Computed values

bare, unpassivated (110) RuAl, surface Ru atom (bonded to H, 6 Al and 4 Ru, and to C and Pt of the adsorbate; 0.2 Å above the adsorbate-free surface's top heavy atom) beside reacted Pt(MeCp)Me3 (split into C8H12Pt (on Al and Ru), CH3 (on Al and Ru) and H (on Ru)), surface concentration Γ = 1.00 nm⁻² by r2SCAN+rVV10 (remark: other products may be lower) => Ru–H bond length 1.79 Å, smallest bond length d(Ru–Al) 2.59 Å, length of the longest ruthenium–aluminum bond 2.77 Å, shortest Ru–Ru bond 3.03 Å, largest bonded Ru–Ru distance 3.16 Å, d(Ru–C_ads) 2.09 Å
Ru(0001)-p(2×2)-O (θ = 1/4, hcp sites), surface Ru atom (bonded to H and 9 Ru, and to Si of the adsorbate; 1.1 Å below the adsorbate-free surface's top heavy atom) beside reacted SiH2(NMe2)2 (split into C4H12N2Si (on O and Ru) and 2 × H (on Ru)), surface concentration Γ = 0.99 nm⁻² by r2SCAN+rVV10 (remark: other products may be lower) => Ru–H bond length 1.63 Å, shortest Ru–Ru bond 2.61 Å, largest bonded Ru–Ru distance 2.75 Å, d(Ru–Si_ads) 2.45 Å